r2SCAN run on alpha-quartz GeO2 (P3_121), Al_Ge-N_O pair, charge +1, C1 symmetry, local vibrational mode: the 5th highest of 5 found about its light atoms, in a phonon gap finished: fractional contribution to the kinetic energy of the mode from one aluminum atom located 1.98 Å from the defect nitrogen = 0.28, proportion of the vibrational mode's kinetic energy localised on the nitrogen of the defect = 0.20, fractional contribution to the kinetic energy of the mode from one oxygen atom located 1.34 Å from the defect nitrogen = 0.12, fraction of the mode's kinetic energy on a nearby O atom = 0.03, vibration angle of the defect's N atom with respect to the c-axis = 22 °
r2SCAN run on Ge dangling bond (backed by two Si and one Ge) with added NH2 near the interface of SiO2 on relaxed Si0.5Ge0.5(001), 0.9 angstroms inside the Si0.5Ge0.5 from interface 1 (remark: one site in one model; the site was built around H, so may be tight; a lower structure may be missing; not checked against measurements) finished: energy of the passivation reaction with N2 and H2 molecules as atom reservoirs, Fermi level at the mid-gap of Si0.5Ge0.5, exothermic < 0 = -1.46 eV, passivation reaction energy (negative if exothermic) from NH3, releasing 1/2 H2, Fermi level at mid-gap of Si0.5Ge0.5 = -0.47 eV
r2SCAN+rVV10 run on 4H-SiC(0001) that is otherwise covered with H, reaction H(g) + Cl* → HCl(g) (abstraction by a radical) at a surface Si atom, adjacent Si-H group, surface supercell of 0.98 nm² finished: d(H–Cl) at the TS (bond formed) = 1.51 Å, TS bond length of the Si–Cl bond that is cleaved = 2.38 Å, νi(TS), lower bound = 326 cm-1
LC-ωPBE-D3(BJ)/SMD//B3LYP-D4 run on the aqueous cleavage of the Si-O bond of Si(NH2)2(OH)-OSiH3 (a cluster model of silicon oxynitride) by H3PO4 with H3O⁺, 3 further explicit waters, etchant at 1 mol/L, its parts already together, an alternative to the lowest path found, associative path (remark: this method missed its lab check; rough, as a constrained structure stands in for a saddle) finished: activation free energy at 25 °C (largest rise from the reactants or any earlier minimum) = 48.0 kJ/mol
PBEsol ΔSCF on r2SCAN+rVV10 geometries run on hydroxylated (-111) surface of monoclinic HfO2 with 2.3 terminal and 2.3 bridging OH groups per nm², C atom (in C16H40N4Ta; bonded to 3 H and C; one of 9 alike) of reacted Ta(NtBu)(NEt2)3 (turned into C16H40N4Ta (with H from the slab, on O)), areal coverage of 0.57 per square nanometer (remark: its lab check passed, but had no case like this; other products may be lower) finished: C 1s core-level binding energy (CLBE, from the surface's pre-adsorption vacuum level, aligned to one measured peak) = 289.84 eV
rev-vdW-DF2 run on clean Al(111), ordered monolayer of the thiol C7H8S (R-SH → RS* + ½ H2, R = benzyl) (remark: this kind of calculation missed its lab check) finished: most stable coverage by energy per molecule (among 3.63, 4.15 and 4.84) = 3.63 molecules/nm²
harmonic transition-state theory on optB88-vdW//rev-vdW-DF2 run on the reaction Rh(CH2CHCH2)3* → Rh(CH2CHCH2)2* + CH2CHCH2* on Rh(211) precovered with 7.3 CO per nm², 1.78 nm² cell (remark: the same calculation in rev-vdW-DF2 missed its lab check on clean surfaces' barriers; an adsorbed state may be short-lived; may be too fast, as any rise to the separated fragments isn't counted) finished: log10 k_fwd (s⁻¹) at 200 °C = 12.3, log10 k_fwd (s⁻¹) at 300 °C = 12.4, log10 k_fwd (s⁻¹) at 400 °C = 12.4
HSE06 run on rock-salt PbSe, Al_Pb defect, using elemental reference phases for the atomic chemical potentials (remark: not checked against measurements) finished: defect formation enthalpy with the Fermi energy at midgap = -0.27 eV, most stable charge state with the Fermi level at midgap = 1 e, defect formation energy at the valence band maximum (q = +1) = -0.63 eV
r2SCAN run on non-crystalline In–Ga–Zn oxide with [In]:[Ga]:[Zn] = 1:2:1, O atom (bonded to 1 In, 1 Ga and 2 Zn; 2.68 Å from the defect) at interstitial H (charge -1; as H on metal; nearest metals Ga at 1.6 Å, Zn at 2.6 Å, Ga at 2.8 Å, Zn at 2.9 Å and In at 3.0 Å) (remark: not checked against measurements; a learned potential made the glass; usually not the lowest form at this charge; includes a lasting rearrangement of the glass; without the cell's charged background, about 0.2 eV higher per unit of positive charge; with the core hole its sign may differ) finished: initial-state O 1s core-level binding energy shift relative to the O average in the defect-free film = -0.06 eV, defect-induced initial-state shift in the O 1s binding energy of the same atom = -0.16 eV
DD-PBE0 on HSE06 geometries run on diamond-cubic Ge (Fd-3m), vacancy of Ge next to interstitial H, at the measured lattice, charge -2, spin 1/2, about Cs symmetry (remark: probably depends on the cell's size; sensitive to the k-mesh) finished: net unpaired spin on all germanium atoms combined = 0.98 electrons, net unpaired spin on all hydrogen atoms combined = 0.02 electrons
r2SCAN run on Ta4N5 (I4/m), Y_i defect (remark: not checked against measurements) finished: heat of solution of Y from bulk yttrium = 0.09 eV
r2SCAN+rVV10//rev-vdW-DF2 run on reaction ScCp2Cl* → Sc(cyclo[CCHCHCHCH])CpCl* + H* on Al/Sc-terminated Al3Sc(111) precovered with 10.3 H per nm², in-plane cell area 2.03 nm² (remark: the same calculation in rev-vdW-DF2 missed its lab check on clean surfaces' barriers) finished: activation energy (Ea) relative to the adsorbed reactant state = 1.28 eV, change in transition-state energy from the clean surface, with both energies relative to the gas = 0.95 eV
harmonic transition-state theory on r2SCAN+rVV10//rev-vdW-DF2 run on dissociation of adsorbed Ta(CH3)3Cl2 into adsorbed Ta(CH3)2Cl2 and CH3 on Si-terminated TaSi2(10-12) with 17.7 preadsorbed Ta atoms per nm², in-plane cell area 1.53 nm² (remark: the same calculation in rev-vdW-DF2 missed its lab check on clean surfaces' barriers; the layer has a lower arrangement that the search missed; the surface itself rearranges; the saddle is mainly another motion than the bond's breaking; may be too fast, as any rise to the separated fragments isn't counted) finished: reactive sticking coefficient at 300 °C (log10) = 0.0
B3LYP-D4/C-PCM run on aqueous-phase scission of the silicon–oxygen bond in Si(OSiH3)(OH)2-OSiH3 (a molecular model for SiO2) by H3PO4, microsolvated by 6 extra waters, 1 mol/L etchant, associative route (remark: this method missed its lab check) finished: ΔG(lower → upper point) at T = 25 °C using the barrier-determining pair from ωB97M-V = 67.0 kJ/mol
r2SCAN run on O-deficient site (V_O) with added N close to the a-SiO2/a-InGaZnO4 interface, 2.2 Å into the a-InGaZnO4 from interface 2 (remark: one site in one model; a metastable level in HSE06; the glass itself may hold the carrier; the defect moves or rebonds away from this site; includes a wider rearrangement of the stack; an unsure charge correction; the same calculation in HSE06 missed its lab check) finished: ε(+3/+2) − E_VBM, a-InGaZnO4 = 1.50 eV
transition-state theory with Eckart tunneling on PBE0-D3(BJ)//ωB97X-D3(BJ) run on gas-phase reaction CoCp(CO)2 + SiCl(OSiH3)3 → CoCl(CO)2 + Si(OSiH3)3(cyclo[CHCHCHCHCH]), second reactant: a molecular model of a chloride; surface modeled: silica (remark: not checked against measurements; needs a change of spin, so may be far slower; another path, which needs no crossing of spins, may set the rate) finished: triplet-channel log₁₀[k∞(100 °C)/(cm³ molecule⁻¹ s⁻¹)] = -36.1, triplet-channel log₁₀[k∞(200 °C)/(cm³ molecule⁻¹ s⁻¹)] = -31.9, triplet-channel log₁₀[k∞(300 °C)/(cm³ molecule⁻¹ s⁻¹)] = -29.0, triplet-channel log₁₀[k∞(400 °C)/(cm³ molecule⁻¹ s⁻¹)] = -27.0
r2SCAN run on non-crystalline In–Ga–Zn oxide with [In]:[Ga]:[Zn] = 2:1:2, In atom (bonded to 6 O; to 5 O without the defect; 3.82 Å from the defect) at interstitial H (charge -1; as a hydroxyl; nearest metals In at 2.6 Å, Zn at 2.6 Å, Zn at 2.6 Å, In at 2.7 Å and In at 2.8 Å) (remark: such values missed their lab check, which had only other elements; a learned potential made the glass; it may ionize in a larger cell; metals trap two of the electrons, and in HSE06 such forms are almost never as stable as charge +1) finished: ¹¹⁵In nuclear quadrupole coupling constant (C_Q) = 239 MHz, quadrupole asymmetry parameter η = 0.80
rev-vdW-DF2 run on splitting of surface-bound (CH3)3CNH2 into surface-bound CH3C(CH2)(CH3)NH2 and one hydrogen adatom on iridium (111) precovered with methylcyclopentadienyl at an areal density of 1.9 nm⁻², in-plane cell area 1.61 nm² (remark: this method missed its lab check on clean surfaces' barriers; the clean surface's cell may differ in width) finished: change in transition-state energy from the clean surface, with both energies relative to the gas = 0.53 eV
LC-ωPBE-D3(BJ)/SMD//B3LYP-D4 with no outer waters run on aqueous conversion of [NbO(C2H4NO2)(C2H5NO2)(OH)2] (distorted octahedral, singlet, ligand bound by 1 amine N and 2 carboxyl O, protonated at amine N) to [NbO(C2H4NO2)2(OH)(H2O)] (pentagonal bipyramidal, singlet, ligand bound by 2 amine N and 2 carboxyl O), balanced by liquid water; ligand, in any protonation state: glycinate (remark: not checked against measurements) finished: change in standard Gibbs free energy at 25 °C = 4.7 kJ/mol
r2SCAN+rVV10 run on hydrogenated amorphous silicon carbon nitride (SiCN:H) with 21 at.% H (model composition Si46N32C26H28), reaction Si-H + HBr → Si-Br + H2 of one molecule with one Si-H bond, for one 1.49 Å bond taken because it yields a low product, the attacked Si being bonded to 1 H, 2 N and 1 C and the leaving H to 1 Si (remark: this method missed its lab check on reaction energies; the glass is a bond-switching model; this glass's gap and easiest reactions may be those of defects) finished: ΔG_rxn (25 °C, gas-phase byproduct, each gas at 1 bar) = -1.13 eV, ΔG_rxn (400 °C, gas-phase byproduct, each gas at 1 bar) = -1.04 eV, ΔG_rxn (900 °C, gas-phase byproduct, each gas at 1 bar) = -0.95 eV
r2SCAN on PBEsol geometries run on amorphous Ti45C30N25, melt-quenched (remark: some light atoms bonded to each other; a learned potential made the glass) finished: density of states at the Fermi level = 0.35 states/(eV atom)
B3LYP-D4/C-PCM run on second intermediate in the aqueous cleavage of the Si-O bond of Si(OH)3-OSi(CH3)3 (a cluster model of a silylated oxide or low-k film) by HF with H3O⁺, 3 further explicit waters, etchant at 1 mol/L, its parts already together, associative path; at this point: adduct finished: Si–O distance to the leaving group = 1.828 Å, d(Si–F) of the new bond = 1.694 Å, angle between the newly formed bond and the leaving-group bond = 175 °
ωB97X-D3(BJ) run on reactant complex of the gas-phase abstraction Co(acac)2 + Cl → Co(CH3C(O)CHC(CH2)O)(acac) + HCl, quintet; acac: acetylacetonate finished: S − ΣS(free reactants) at 298 K, 1 bar = -119.8 J/(mol K), additional inter-reactant Co–Cl bond distance = 2.14 Å, Co-Cl Mayer bond order (extra bond between the reactants) = 1.05, Hirshfeld charge of the first reactant fragment = 0.24 e, net spin population on the first reactant fragment = 3.68
r2SCAN run on Al3Ni2(10-10) (P-3m1), Strukturbericht D5_13, 17.3 Å thick slab relaxed in a 1×1 lateral cell, cleavage across a 1.16 Å interplanar gap leaving Al on one surface and Ni plus Al on the other, Ni-and-Al surface, Al atom 2.19 Å below the surface atom finished: atomic displacement along the outward surface normal from the bulk-truncated position = -0.03 Å, displacement parallel to the surface from the ideal bulk site = 0.03 Å, partial charge from Bader analysis = 1.88 e, shortest Al-Ni interatomic distance = 2.3 Å